Simulation summary

We ran HSE06+D3(BJ) on β-quartz germanium dioxide [P6222] (remark: doubtful: it includes the strain energy of another functional's geometry) and found that its relative total energy (P3221 phase taken as zero) is 87.28 meV atom⁻¹.
When fluorite-type silica [Fm-3m] is calculated with r²SCAN (remark: doubtful: it includes the strain energy of another functional's geometry), the relative total energy (P3221 phase taken as zero) is 1306 meV atom⁻¹.